Simulation summary

r²SCAN+D3(BJ) gives a 2D slab of I2La2Sn (space group P-3m1) (1 layer) a cleavage energy of 0.2 J/m2.